In experiments on BiAgSe2 (P-3m1), the formation enthalpy is -94.1 kJ/mol, or -0.244 eV/atom (298 K, EMF). According to revPBE+D3(BJ), BiAgSe$_2$ in No. 141 has an E$_{form}$ of -0.2 eV/atom.